Computed values

Formula & Space group & Case & Functional & Remark & Result & measured \\
\hline
ordered Cd₀.₈Zn₀.₂Te & I-4m2 & - & r2SCAN+rVV10 & - & G 15 GPa; modulus of elasticity in tension 41 GPa & - \\
ScHfN2 & P63/mmc & - & r2SCAN & the magnetic order is undecided & maximum local moment m_max 0.06 Bohr magnetons; saturation magnetic polarisation Js 0.05 T; modulus of the electron spin polarization P(EF) 21 % & - \\
Ba7CaCu16O16 & I-42m & - & r2SCANh & - & ΔHf -1.52 eV per atom & - \\
MnIn8Si7O28 & Cm & - & B3LYP & - & atomic volume 12.4 Å³/atom & - \\
half-Heusler YPdSb & - & - & r2SCAN & - & ΔHf -1.24 eV per atom & - \\
chalcostibite CuSbS2 & Pnma & - & r2SCAN & - & G 29 GPa; modulus of elasticity in tension 72 GPa & - \\
tau1-Fe₃Al₃Si₂ (10-1) surface & - & - & RPBE & - & RPBE molecular adsorption energy of N₂ -0.87 eV & - \\
Bi₃RuTa₁₂O₃₆ & P1 & - & r2SCAN & - & incompressibility 101 GPa & - \\
Ga₂Se₅ & C2/m & - & the study of doping limits (r2SCAN+rVV10, against HSE06's band edges) & - & n-type doping limit below the conduction band minimum 0.807 eV; p-type dopability limit above the valence band edge 0.32 eV & - \\
Bi₂InO₄F & P2/m & - & r2SCAN & - & magnetization M 0.00 μ_B/atom & - \\
Y₄HfN₄ & I4/m & - & r2SCAN & - & relative area of the {001} form in the equilibrium morphology 18.6 % & - \\
MgHgZn₂Se₄ & I-4 & - & r2SCAN+rVV10 & - & incompressibility 59 GPa & - \\
Zr₃GeSi & Cmmm & - & r2SCAN & - & atomic volume 19.1 Å³/atom & - \\
lithium indate & R-3m & - & r2SCAN, on the structure from r2SCAN+rVV10 & - & electronic contribution to the dielectric constant (r2SCAN) 3.79 & - \\
Mn3Fe9Co & P1 & (03-2) surface & r2SCAN & - & specific surface energy 2.46 J/m^2 & - \\
Ta₁₁PtSi₂₄ (010) surface & C2 & - & r2SCAN & - & specific surface energy 2.06 J/m^2 & - \\
Y2C electride & R-3m & - & r2SCAN+rVV10 & - & G 33 GPa; modulus of elasticity in tension 86 GPa & - \\
Ru₂MnSn & Fm-3m & - & r2SCAN & - & G 109 GPa; modulus of elasticity in tension 277 GPa & - \\
WZ indium(III) phosphide & - & Caᵢ & the study of a defect (r2SCAN+rVV10, against HSE06's band edges) & - & defect formation enthalpy at mid-gap EF under the growth conditions most favourable to the defect 1.62 eV; interstitial formation energy at mid-gap (elemental reference) -0.85 eV & - \\
CoOs2B2 & P4/mbm & - & r2SCAN & the magnetic order is undecided & maximum local moment m_max 0.32 Bohr magnetons; saturation magnetic polarisation Js 0.00 T; modulus of the electron spin polarization P(EF) 0.00 %; E(lowest non-FM order) − E(FM) -1 meV per magnetic atom & - \\
niobium(IV) selenide & C2/m & - & r2SCAN+rVV10 & - & incompressibility 43 GPa & NbSe2 (P63/mmc): bulk modulus 41 GPa \\
ordered GeTe₀.₂₅Se₀.₇₅ & Pmn2₁ & - & HSE06 & - & calculated smallest valence-to-conduction band separation at the same k-point 0.94 eV; calculated energy gap including spin-orbit interaction 0.82 eV & - \\
Pd₃In₂As & Cmcm & - & r2SCAN & - & G 28 GPa; modulus of elasticity in tension 77 GPa & - \\
Cu₈Au(BC₄N₄)₇(CN)₄ & P-42m & - & HSE06 & - & calculated electronic band gap 2.92 eV & - \\
Ag2In2GeSe6 & Cc & - & r2SCAN & - & incompressibility 32 GPa & - \\
NaNi₃O₆ & C2/m & - & r2SCAN & - & calculated electronic band gap 0.64 eV & - \\
NbSe₅ (010) surface & Cmcm & - & r2SCAN+D4 & - & work function Φ 4.41 eV & - \\
BaMg₂S₃ (011) surface & Immm & - & r2SCAN+rVV10 & - & specific surface energy 0.70 J/m^2 & - \\
Sm₆NpO₁₂ (21-31) surface & R-3 & - & r2SCAN & - & specific surface energy 1.08 J/m^2 & - \\
Ba₂ZnGe₂O₇ & P-42₁m & - & r2SCAN+rVV10 & - & electron DOS mass 0.39 m₀; DOS effective mass md* for holes 3.98 m₀; minimum interband spacing to the next-higher band over near-edge electron states 1.98 eV; lightest principal electron mass 0.38 m₀; maximum directional electron effective mass 0.44 m₀; splitting between the spin-up and spin-down conduction band minima 0.00 eV & - \\
Ru2Be2Ga & P4/mbm & (310) surface & r2SCAN & - & work function Φ 4.44 eV & - \\
Sr₂ThO₄ & Pbam & - & HSE06 & - & calculated smallest valence-to-conduction band separation at the same k-point 4.99 eV; calculated energy gap including spin-orbit interaction 4.71 eV & - \\